Within r²SCAN, the (100) surface of BaSrRhO3 (space group C2/m) (13.0 Å film) is found to have a surface energy of 0.62 J/m2.
Within TASK, a (001)-oriented orthorhombic cesium tetrabromogallate surface (space group Pnma) (10.0 Å film) is found to have an electron affinity of 2.47 eV.
hexagonal Mg3Y3PdCu2 intermetallic (space group P-62m) was studied in SevenNet-0 (machine-learned potential), where its formation energy equals -0.38 eV/atom.
The neutral B(i) defect in tetragonal NbMnAu2 intermetallic (space group P4/mmm) (32-atom cell) was studied in GGA-PBEsol, where its largest shift of a host atom equals 0.214 Å.
Within r²SCAN, MnPt3Sb8 (space group R-3) (remark: not the ground state) is found to have a density of states within about 0.4 eV of the Fermi level of 0.204 states/eV per atom, a spin polarisation near the Fermi level of -7.22 % and a largest spin moment on one atom of 3.244 μB.
orthorhombic CdHg4Zn2Te7 (cadmium mercury zinc telluride) (space group Imm2) was studied in HSE12s, where its calculated widest gap near the Fermi level equals 0.669 eV and its calculated gap between filled and empty levels equals 0.669 eV.
The (010) surface of Ag2PdO2 (space group Immm) (6.7 Å film) was studied in HSE, where its calculated band gap equals 0.00 eV.
Within r²SCAN, the neutral V(Ni) defect (4-fold site) in orthorhombic ScNi3B2 (scandium nickel boride) (space group Imma) (36-atom cell, from the pure elements) is found to have a formation energy of 2.47 eV.